DFT results

crystal	theory	remark	result
Hf5Si3 deposited on Si(111), with Al segregated at the interface	r2SCAN	-	interfacial energy 0.94 J/m2
V3Si deposited on O-terminated diamond(110)	r2SCAN with HSE06 band edges	this method failed its lab check	n-type Schottky barrier 3.26 eV; p-type Schottky barrier 2.03 eV
Sb deposited on Ge(001)	r2SCAN	-	interfacial energy 0.45 J/m2
Zr0.7Mg0.3O1.7/InGaAs2	r2SCAN with hybrid band edges	a learned potential made the glass; this method failed its lab check	electron barrier height 2.48 eV; hole barrier height 2.719 eV